At the r2SCAN+rVV10 on rescaled PBEsol geometries level, the close-packed B-type step (triangular microfacet) on the (111) surface of Rh (Fm-3m) (unreconstructed, monatomic step, from vicinal (775), terrace width 14.6 Å) (remark: this method missed its lab check; run without spin, though a magnetic state lies lower) shows a step formation energy per period of 512 meV and a step formation energy per length of 190.8 meV/Å.
According to GGA-PBEsol, the alternating A- and B-type close-packed steps on the (0001) surface of Ti (P6_3/mmc) (stepped (01-19) face without reconstruction, monolayer steps, 11.3 Å terrace width, two alternating step edges averaged) (remark: the same calculation in r2SCAN+rVV10 missed its lab check) has a step formation energy per period of 236 meV and a step formation energy per length of 81.3 meV/Å.
At the GGA-PBEsol level, the close-packed B-type step (triangular microfacet) on the (111) surface of NiSi2 (fluorite structure, unreconstructed, terrace ending in a whole Si-Ni-Si layer, one layer high, from the vicinal (553) surface with terraces 14.3 Å wide, third lowest-energy edge termination in PBEsol at midway chemical potentials, whose least coordinated atom is Si with 4 neighbours, with 1 more Si atom per period than the crystal and its terraces would have) (remark: the same calculation in r2SCAN+rVV10 missed its lab check) shows a step formation energy per period (chemical potentials midway between the pure elements' limits) of 956 meV, a step formation energy per length (chemical potentials midway between the pure elements' limits) of 250.8 meV/Å, a step formation energy per period (Ni-rich, at pure Ni's chemical potential) of 1294 meV and a step formation energy per period (Si-rich, at pure Si's chemical potential) of 618 meV.
At the RPBE on rescaled PBEsol geometries level, the [010] step on the (100) surface of Ir (Fm-3m) (unreconstructed, monatomic step, from vicinal (701), terrace width 13.4 Å) (remark: the same calculation in r2SCAN+rVV10 missed its lab check) shows a step formation energy per period of 404 meV and a step formation energy per length of 104.0 meV/Å.
At the r2SCAN+rVV10 on rescaled PBEsol geometries level, the [010] step on the (100) surface of Mo (Im-3m) (unreconstructed, monatomic step, from vicinal (501), terrace width 7.8 Å) (remark: this method missed its lab check; not converged with the slab's thickness or the k-mesh) shows a step formation energy per period of 14 meV and a step formation energy per length of 4.4 meV/Å.
According to LDA on rescaled PBEsol geometries, the step along [3-31] on the (110) surface of WSi2 (C11b structure, unreconstructed, one layer high, from the vicinal (2 1 -3) surface with terraces 3.4 Å wide) (remark: the same calculation in r2SCAN+rVV10 missed its lab check) has a step formation energy per period of 1385 meV and a step formation energy per length of 177.3 meV/Å.
At the LDA on rescaled PBEsol geometries level, the close-packed B-type step (triangular microfacet) on the (111) surface of Al3Sc (L12 structure, unreconstructed, one layer high, from the vicinal (332) surface with terraces 13.3 Å wide, lowest-energy edge termination in PBEsol at midway chemical potentials, whose least coordinated atom is Al with 7 neighbours, with 0.33 fewer Sc atoms per period than the crystal and its terraces would have) (remark: the same calculation in r2SCAN+rVV10 missed its lab check) shows a step formation energy per period (chemical potentials midway between the pure elements' limits) of 575 meV, a step formation energy per length (chemical potentials midway between the pure elements' limits) of 100.7 meV/Å, a step formation energy per period (Al-rich, at pure Al's chemical potential) of 243 meV and a step formation energy per period (Sc-rich, at pure Sc's chemical potential) of 907 meV.
According to LDA on rescaled PBEsol geometries, the close-packed B-type step (triangular microfacet) on the N-terminated (111) surface of TiN (Fm-3m) ((331) vicinal, 6.0 Å terraces, step height 1 layer, no reconstruction, 2nd-lowest-energy edge termination (PBEsol, midpoint μ), min. CN = 2 at N, N excess 0.33 atoms/period vs bulk + terraces) (remark: the same calculation in r2SCAN+rVV10 missed its lab check; may include a rearrangement that the flat terrace's cell can't make; the unreconstructed terrace may be unstable against steps) has a step formation energy per period (chemical potentials midway between the pure elements' limits) of 2358 meV, a step formation energy per length (chemical potentials midway between the pure elements' limits) of 797.6 meV/Å, a step formation energy per period (Ti-rich, at pure Ti's chemical potential) of 3084 meV and a step formation energy per period (N-rich, at pure N's chemical potential) of 1632 meV.
According to RPBE on rescaled PBEsol geometries, the step along [011] on the Al-terminated (100) surface of NiAl (Pm-3m) (unreconstructed, one layer high, from the vicinal (2 -1 1) surface with terraces 4.0 Å wide, third lowest-energy edge termination in PBEsol at midway chemical potentials, whose least coordinated atom is Al with 4 neighbours, with 1 more Al atom per period than the crystal and its terraces would have) (remark: the same calculation in r2SCAN+rVV10 missed its lab check) has a step formation energy per period (chemical potentials midway between the pure elements' limits) of 1253 meV, a step formation energy per length (chemical potentials midway between the pure elements' limits) of 303.8 meV/Å, a step formation energy per period (Ni-rich, at pure Ni's chemical potential) of 1897 meV and a step formation energy per period (Al-rich, at pure Al's chemical potential) of 609 meV.
According to LDA on rescaled PBEsol geometries, the open ledge with line direction [1-100] on the (0001)-oriented surface of Ru (P6_3/mmc) (stepped (11-28) face without reconstruction, monolayer steps, 5.4 Å terrace width, two alternating step edges averaged) (remark: the same calculation in r2SCAN+rVV10 missed its lab check) has a step formation energy per period of 1291 meV and a step formation energy per length of 278.5 meV/Å.
According to r2SCAN+rVV10 on rescaled PBEsol geometries, the A step (close-packed, with a square microfacet) on the (111) surface of Al (Fm-3m) (unreconstructed, one layer high, from the vicinal (223) surface with terraces 11.5 Å wide) (remark: this method missed its lab check; not converged with the slab's thickness or the k-mesh) has a step formation energy per period of 278 meV and a step formation energy per length of 98.8 meV/Å.
According to LDA on rescaled PBEsol geometries, the open step along [11-2] on the (111) surface of CoSi2 (fluorite structure, unreconstructed, terrace ending in a whole Si-Co-Si layer, one layer high, from the vicinal (132) surface with terraces 7.5 Å wide, third lowest-energy edge termination in PBEsol at midway chemical potentials, whose least coordinated atom is Co with 4 neighbours, with 1 fewer Si atom per period than the crystal and its terraces would have) (remark: the same calculation in r2SCAN+rVV10 missed its lab check) has a step formation energy per period (chemical potentials midway between the pure elements' limits) of 2340 meV, a step formation energy per length (chemical potentials midway between the pure elements' limits) of 361.4 meV/Å, a step formation energy per period (Co-rich, at pure Co's chemical potential) of 1878 meV and a step formation energy per period (Si-rich, at pure Si's chemical potential) of 2802 meV.
According to r2SCAN+rVV10 on rescaled PBEsol geometries, the [1-10] step on the (110) surface of RuAl (Pm-3m) (unreconstructed monolayer-high step on vicinal (4 4 -1) with 11.9 Å wide terraces, second most favorable edge termination in PBEsol at the midpoint of the chemical potential range, 7-fold Ru as its least coordinated atom, Al-deficient by 0.5 atoms per step repeat compared with bulk plus terraces) (remark: this method missed its lab check; run without spin, though a magnetic state lies lower) has a step formation energy per period (chemical potentials midway between the pure elements' limits) of 1659 meV, a step formation energy per length (chemical potentials midway between the pure elements' limits) of 393.7 meV/Å, a step formation energy per period (Ru-rich, at pure Ru's chemical potential) of 1309 meV and a step formation energy per period (Al-rich, at pure Al's chemical potential) of 2010 meV.
At the LDA on rescaled PBEsol geometries level, the [1-11] step on the (110) surface of Nb (Im-3m) (unreconstructed, monatomic step, from vicinal (6 5 -1), terrace width 14.8 Å) (remark: the same calculation in r2SCAN+rVV10 missed its lab check) shows a step formation energy per period of 441 meV and a step formation energy per length of 156.0 meV/Å.
According to GGA-PBEsol, the close-packed steps (A and B in turn) on the (0001) surface of Co (P63/mmc) (unreconstructed, one layer high, from the vicinal (01-18) surface with terraces 8.5 Å wide, mean of two alternating steps) (remark: the same calculation in r2SCAN+rVV10 missed its lab check) has a step formation energy per period of 473 meV and a step formation energy per length of 192.8 meV/Å.
According to RPBE on rescaled PBEsol geometries, the [1-11] step on the (110) surface of MoSi2 (C11b structure, unreconstructed, one layer high, from the vicinal (3 2 -1) surface with terraces 9.8 Å wide, second lowest-energy edge termination in PBEsol at midway chemical potentials, whose least coordinated atom is Si with 5 neighbours, with 1 more Si atom per period than the crystal and its terraces would have) (remark: the same calculation in r2SCAN+rVV10 missed its lab check) has a step formation energy per period (chemical potentials midway between the pure elements' limits) of 718 meV, a step formation energy per length (chemical potentials midway between the pure elements' limits) of 157.5 meV/Å, a step formation energy per period (Mo-rich, at pure Mo's chemical potential) of 1068 meV and a step formation energy per period (Si-rich, at pure Si's chemical potential) of 369 meV.